Computed values

an In vacancy near the interface of Al2O3 on In-terminated InP(001), 1.2 Å into the InP from interface 1, the upper cation-terminated (001) face of InP against Al2O3, at a site bonded to 2 O + 2 P
functional: HSE
remark: one site in one model; one charge is only metastable; this method missed its lab check
(-1/-2) charge transition level above the VBM of InP: 1.73 eV
energy from the -1/-2 defect transition level up to the InP CBM: -0.41 eV
(-1/-2) charge transition level above the a-Al<sub>2</sub>O<sub>3</sub> VBM: 3.46 eV
thermodynamic transition level (-1/-2), energy below the conduction band minimum of amorphous Al<sub>2</sub>O<sub>3</sub>: 1.98 eV
(-1/-3) charge transition level above the VBM of InP: 1.68 eV
energy from the -1/-3 defect transition level up to the InP CBM: -0.36 eV

Ag (Fm-3m), In-vacancy complex (V<sub>Ag</sub>–In<sub>Ag</sub>), ground-state configuration along the migration path
functional: GGA-PBEsol
remark: a rival form or path lies close; this method missed its lab check
minimum principal component of the elastic dipole tensor (positive = expansive): -1.4 eV
second-largest principal component of the elastic dipole tensor (positive if the defect expands the lattice): -1.4 eV
largest principal value of the elastic dipole tensor (positive for lattice expansion): -0.9 eV

amorphous In-Ga-Zn oxide (In:Ga:Zn = 3:1:1), O atom (bonded to 4 In at 2.05 to 2.53 Å), defect-free, quenched sample 7
functional: HSE06 on r²SCAN geometries
remark: such values missed their lab check; a learned potential made the glass
nuclear quadrupole coupling constant C_Q of ¹⁷O: -2.59 MHz

NaCl-type AlN with 25% Mg and 25% Sn substitution on the cation sublattice, fully relaxed, single Al<sub>24</sub>Mg<sub>12</sub>Sn<sub>12</sub>N<sub>48</sub> SQS
functional: r²SCAN+rVV10
mean net Bader charge of Al: 2.52 e
mean net Bader charge of Sn: 2.22 e
mean net Bader charge of Mg: 1.72 e
mean net Bader charge of N: -2.24 e

Al(CH<sub>3</sub>)<sub>2</sub>Cl* → Al(CH<sub>3</sub>)<sub>2</sub>* + Cl* step on Al-terminated RuAl(100) at a CH<sub>3</sub> precoverage of 6.5 nm⁻², in-plane cell area 1.07 nm²
functional: optB88-vdW//rev-vdW-DF2
remark: the same calculation in rev-vdW-DF2 missed its lab check on clean surfaces' barriers; an adsorbed state may be short-lived; the saddle has no imaginary mode on a rigid slab; the layer rearranges into a higher form than its reference, and a lower one may exist
activation energy (E<sub>a</sub>) relative to the adsorbed reactant state: 1.21 eV

interstitial O near the interface of amorphous Al2O3 on amorphous InGa3Zn2O8, 6.9 Å into the amorphous InGa3Zn2O8 from interface 2, bonded to 2 O at charge +2, bonded to 1 Ga + 2 In at charge -2
functional: r²SCAN
remark: one site in one model; a metastable level in HSE06; includes a wider rearrangement of the stack; the defect moves or rebonds away from this site; not converged with the cell's size; its depth differs with its charge; the same calculation in HSE06 missed its lab check
(0/-1) charge transition level above the a-InGa<sub>3</sub>Zn<sub>2</sub>O<sub>8</sub> VBM: 0.70 eV
(-1/-2) charge transition level above the a-InGa<sub>3</sub>Zn<sub>2</sub>O<sub>8</sub> VBM: 0.61 eV

HF<sub>2</sub>⁻-mediated Ge–Si bond scission in the SiGe model cluster GeH<sub>2</sub>(SiH<sub>3</sub>)-SiH<sub>3</sub> in water, without additional explicit water molecules, etchant 1 mol L⁻¹, associative route other than the lowest path found
functional: ωB97M-V/C-PCM//B3LYP-D4
remark: this method missed its lab check; with so few waters the barrier may be far off; ωB97M-V's barriers for Ge and SiGe are far above those from measured etch rates
Gibbs energy of activation at 25 °C taken as the largest increase from the reactants or any preceding minimum: 145.9 kJ mol⁻¹

polar Pca2_1 Hf<sub>0.5</sub>Zr<sub>0.5</sub>O<sub>2</sub>(001) slab between the O faces of two IrO<sub>2</sub>(100) electrodes shorted together, 6 cation planes thick, ordered alloy, rutile IrO2 strained to fit the film, abrupt single-domain model, polarization counted from cubic fluorite, polarity named as it started, planes counted from the interface that the polarization points away from
functional: r²SCAN+rVV10
remark: not checked against measurements; the film distorted out of its phase
average cation charge from Bader analysis in cation layer 1: 2.65 e
average cation charge from Bader analysis in cation layer 2: 2.67 e
average cation charge from Bader analysis in cation layer 3: 2.67 e
average cation charge from Bader analysis in cation layer 4: 2.67 e
average cation charge from Bader analysis in cation layer 5: 2.66 e
average cation charge from Bader analysis in cation layer 6: 2.64 e